Calculated properties

B4 zinc(II) oxide, Se dopant on an O site (Se_O), lowest-energy configuration for each charge state / HSE06 (remark: it may have changed its form; not checked against measurements) / (+1/0) charge transition level above the VBM at -1% strain under uniaxial stress along [100], most favorable defect orientation 0.320 eV